First-principles data

Calculations on Cu replacing Al in alpha-Al2O3 (space group R-3c) (N↑ − N↓ equivalent to 2 μB at q = 0 and 1 μB at q = -1) with HSE06 (remark: such energies were too low in their lab check) yield a photon energy of vertical emission on electron capture at charge 0, if radiative of 4.36 eV, a vertical electron photoionization energy of the defect in charge state -1 of 6.65 eV, a vertical optical emission energy, defect to valence band, charge -1 before capture of 1.46 eV and an E_opt (vertical), hole photoionization to the valence band from charge 0 of 3.76 eV.
With r²SCAN, we obtain for W (space group Pm-3n) (A15-type, sheared along [010] on the (001) plane, remaining stresses relaxed to zero) a length of the most stretched W–W bond at 0% shear strain of 2.823 Å, a length of the most stretched W–W bond at 1.4% shear strain of 2.841 Å, a length of the most stretched W–W bond at 3.5% shear strain of 2.868 Å, a length of the most stretched W–W bond at 7% shear strain of 2.915 Å, a length of the most stretched W–W bond at 10.5% shear strain of 2.963 Å and a length of the most stretched W–W bond at 14% shear strain of 3.012 Å.
With harmonic transition-state theory on RPBE//rev-vdW-DF2, we obtain for the reaction Hf(CH3O)(MeCp)2(NH)* → Hf(CH3O)(MeCp)2N* + H* on Hf/N-terminated HfN(100) a log₁₀ of the forward rate constant kf (s⁻¹) at 200 °C of 3.2, a log₁₀ of the forward rate constant kf (s⁻¹) at 300 °C of 4.8, a log₁₀ of the forward rate constant kf (s⁻¹) at 400 °C of 5.9 and a common logarithm of the rate constant of the back reaction in s⁻¹ per site, at 300 °C and unit coverages of -1.1.
With optB86b-vdW on r²SCAN geometries, we obtain for an Al interstitial in NbB2 (space group P6/mmm) (remark: not checked against measurements; it pushes an atom of B off its site) an E_sol(Al) vs. bulk Al of 7.84 eV.
With PBEsol ΔSCF on HSE06+D3(BJ) geometries, we obtain for an S atom (bonded to 3 Mo at 2.35 to 2.36 Å; 3.1 Å from the defect's centre; 1.5 Å into the monolayer MoS2 from the other interface) at an S vacancy (charge 0; 1.6 Å into the monolayer MoS2 from the interface) in a stack of amorphous Al2O3 on monolayer MoS2 (remark: atoms' shifts narrowly missed their lab check; one small model of the interface) a S 2p core-level binding-energy shift relative to the mean line inside the defect-free monolayer MoS2 of 0.02 eV, an initial-state part of the S 2p shift (relative to the mean line inside the monolayer MoS2 without the defect) of -0.08 eV and a final-state (screening) part of the S 2p shift (relative to the mean line inside the monolayer MoS2 without the defect) of 0.10 eV.
With PBEsol ΔSCF on r²SCAN+rVV10 geometries, we obtain for a surface C atom (bonded to H and 3 Si; level with the adsorbate-free surface's top heavy atom) beside reacted acetylacetone (enol) (split into C5H7O2 (on C and Si) and H (on C)) on bare 4H-SiC(11-20) (coverage 0.93 per nm²) (remark: other products may be lower) a C 1s binding energy (referenced to the vacuum level of the adsorbate-free surface, calibrated to one measured line) of 288.73 eV and an EB(C 1s) − EB(substrate C 1s) of 0.63 eV.
With r²SCAN, we obtain for Mo replacing W adjacent to C replacing S in 2H-WS2 (space group P63/mmc) (2H polytype, at the measured lattice, charge 0, Cs symmetry, local vibrational mode: the 2nd highest of 5) a proportion of the vibrational mode's kinetic energy localised on the carbon of the defect of 0.93, a mode KE fraction on one W (2.02 Å from defect C) of 0.03 and a vibration angle of the defect's C atom with respect to the c-axis of 35 deg.
Calculations on Zr on Ga's site next to a vacancy of O in β-Ga2O3 (space group C2/m) (on the Ga site with 6 O neighbours at a mean 2.00 Å and the O site with 3 Ga neighbours at a mean 1.87 Å, net spin 0 μB at charge +1 and 1 μB at charge 0) with r²SCAN (remark: the pair isn't bound at some charges; one charge would lose its carrier to a band; such energies were too low in their lab check) yield a vertical electron photoionization energy of the defect in charge state 0 of 1.04 eV.
Calculations on a surface Al atom (bonded to H and 3 N; 0.1 Å below the adsorbate-free surface's top heavy atom) beside intact adsorbed SiH3(NMe2) on AlN(10-10) (clean surface) (coverage 1.08 × 10¹⁴ cm⁻²) with PBEsol ΔSCF on r²SCAN+rVV10 geometries (remark: its lab check passed, but had no case like this; its calibration, in a metal, may not carry over; at best metastable, as a reacted form is lower) yield an Al 2p3/2 binding energy (referenced to the vacuum level of the adsorbate-free surface, calibrated to one measured line) of 77.34 eV.
With HSE06 on r²SCAN geometries, we obtain for a Ga atom (bonded to 4 O; 3.14 Å from the defect) at interstitial H (charge -1; as H on metal; nearest metals Ga at 1.6 Å, Zn at 1.8 Å, In at 2.5 Å, Zn at 2.7 Å and Ga at 3.1 Å) in amorphous indium gallium zinc oxide with an atomic ratio of In:Ga:Zn = 4:1:1 (remark: such values missed their lab check; a learned potential made the glass; usually not the lowest form at this charge; includes a lasting rearrangement of the glass; the sign means little, as η is near 1) a gallium-71 quadrupolar coupling C_Q of -12.5 MHz.
Calculations on Fe replacing Zr in monoclinic ZrO2 (N↑ − N↓ equivalent to 4 μB at q = 0 and 5 μB at q = -1) with HSE06 (remark: the spin is unsure; from an extrapolated curve; such values missed their lab check) yield a reorganisation energy λ for q = 0, starting at the q = -1 equilibrium geometry of 0.94 eV and a mean number of phonons emitted (Huang–Rhys factor) on relaxing in charge state 0 from the charge -1 geometry of 23.
Calculations on an O atom (bonded to 2 Ga and 2 Zn; 3.07 Å from the defect) at an O vacancy (charge +2; the missing O was bonded to 2 Ga and 2 Zn; nearest metals Ga at 2.2 Å, Zn at 2.4 Å, Ga at 2.4 Å, Zn at 2.7 Å and Zn at 2.8 Å) in gallium zinc oxide (amorphous, 2 Ga per 1 Zn) with r²SCAN (remark: such values missed their lab check; a learned potential made the glass) yield an oxygen-17 quadrupolar coupling C_Q of -1.74 MHz and an asymmetry parameter η of the electric field gradient tensor of 0.67.
Calculations on an intermediate of the gas-phase ligand exchange Sc(N(CH3)2)3 + BH3 → ScH(N(CH3)2)2 + BH2N(CH3)2 (spin multiplicity 1, containing both the breaking and the forming bonds) with PBE0-D3(BJ)//ωB97X-D3(BJ) (remark: not checked against measurements) yield a ΔH_298 with respect to the isolated reactants of -252.4 kJ/mol.
Calculations on cleavage on the (311) plane of C (space group Fd-3m) (cut between atomic planes 0.80 Å apart) with r²SCAN yield an unrelaxed E_sep (opening δ = 0.15 Å) of 0.768 J/m2, an unrelaxed E_sep (opening δ = 0.3 Å) of 2.672 J/m2, an unrelaxed E_sep (opening δ = 0.45 Å) of 5.214 J/m2, an unrelaxed E_sep (opening δ = 0.55 Å) of 7.075 J/m2, an unrelaxed E_sep (opening δ = 0.6 Å) of 8.023 J/m2 and an unrelaxed E_sep (opening δ = 0.8 Å) of 11.099 J/m2.
Calculations on vanadium replacing Sn in tetragonal rutile SnO2 (charge 0, spin 1/2, about D2h symmetry, nucleus: Sn with 6 O at 2.05 to 2.10 Å, 3.69 Å from the atom with the most spin, mean of 4 alike) with HSE06 yield a Voronoi spin population of the atom of 0.000 electrons.
Calculations on one impact of a neutral 35 eV Ar atom on reconstructed adsorbate-free β-Si3N4(0001) (normal incidence, impact line 1.78 Å from a N atom 0.8 Å below the top and 0.46 Å from a Si atom 1.9 Å below the top, slab at 0 K) with r²SCAN molecular dynamics (remark: not checked against measurements; one trajectory, not a mean) yield a kinetic energy of the scattered Ar of 3.90 eV, a final-to-initial energy ratio of scattered Ar of 11.1 %, an outgoing angle of the reflected argon atom with respect to the surface normal of 8 deg and a total scattering angle of reflected Ar with respect to the incident beam direction of 172 deg.
Calculations on La replacing Zr adjacent to Al replacing Zr in ZrHfO4 (space group Pc) (polar orthorhombic phase, Hf and Zr in alternate (001) planes, charge -1, spin 1/2, about C1 symmetry, nucleus: Zr with 7 O at 2.06 to 2.22 Å, 2.15 Å from the atom with the most spin) with HSE06 (remark: this charge is never the stable one; the isotropic part is numerically unsure by about 3 MHz; the isotropic part lacks core polarization) yield a zirconium-91 principal hyperfine coupling (smallest in magnitude) of 6.55 MHz, an intermediate-magnitude principal value of the ⁹¹Zr hyperfine tensor of 6.71 MHz and a largest-magnitude principal value of the ⁹¹Zr hyperfine tensor of 7.25 MHz.
With optB88-vdW on rev-vdW-DF2 geometries, we obtain for an ordered monolayer of the carboxylic acid C7H6O2 (R-COOH → RCOO* + ½ H2, R = phenyl) on clean (001) surface of tetragonal, β-Mo2N-structured W2N (packing density 3.64 molecules/nm², 2 per supercell) (remark: not checked against measurements; the uncoated surface has a lower, rebuilt form; a carboxylate has bent over, and binds through its carbon too; a ring has leant over, and binds through its carbons) a ΔE_rxn per molecule (vs uncoated surface + gas, negative if favourable) of -3.37 eV.
With PBE0-D3(BJ) on r²SCAN+rVV10 geometries, we obtain for one CO molecule in vitreous As2Se3 (at the minimum-energy site of one simulation cell, centre 2.88 Å from the closest atom of the guest-free glass, closest contact O···Se = 3.19 Å) (remark: not checked against measurements; a learned potential made the glass) an E_sol (vs. free gas, < 0 if bound) of -0.22 eV.
Calculations on a single Au atom adsorbed on Ag(110) with PBEsol (remark: the same calculation in r2SCAN+rVV10 missed its lab check on metal adatoms) yield an adatom binding energy relative to the free atom (negative = bound) of -3.587 eV.
Calculations on the band of the antisymmetric C-H stretch of CH3 bonded to O (4 modes per cell) at the reacting site after the step O-Hf(OMe)3* + H2O → O-Hf(OH)(OMe)2* + MeOH (earlier: Hf(OMe)4 monomer binds at O-H and loses OMe as MeOH) on low-cristobalite SiO2(101) (single-silanol coverage: 4.9 nm⁻²) (1.6 nm² per periodic cell) with PBEsol (remark: the product may have lower forms) yield an average bond length for the stretching mode of 1.106 Å.
With r²SCAN, we obtain for Au replacing N in Ti2CN (space group I41/amd) (atomically ordered alloy) (remark: not checked against measurements) a dissolution energy of Au with bulk Au and N2 as reference states of 7.56 eV.
Calculations on an O atom (neighbours Ga at 1.79 Å (which has 4 O), Ga at 1.85 Å (5 O), Zn at 1.98 Å (4 O)) in low-density amorphous InGaZnO4 (5.53 g/cm³) (quenched structure 8, no defects, broadening of 1 eV, energy axis shifted so the ZnO peak matches experiment) with r²SCAN with half a core hole (remark: not checked against measurements; a learned potential made the glass) yield an O K-edge absorption cross section at the 1st of 2 peaks of 1.32 Mb and an O K-edge absorption cross section at the 2nd of 2 peaks of 0.57 Mb.
With r²SCAN on r²SCAN+rVV10 geometries, we obtain for a surface Ni atom (bonded to H and 9 Ni, and to N of the adsorbate; 0.2 Å above the adsorbate-free surface's top heavy atom) beside the adsorbed product of the step NH3 → NH2* + H* (NH3 dissociates at a bond to H) on Ni(111) (clean surface) (coverage 1.20 × 10¹⁴ cm⁻²) (remark: the product may have lower forms) a Bader atomic charge q(Ni) in the electronic ground state of 0.26 e, a q_Bader(Ni) with the core hole (hole charge included) of 0.36 e, a ground-state μ_spin(Ni) of 0.64 μB and a local spin moment of Ni in the presence of the core hole of -0.01 μB.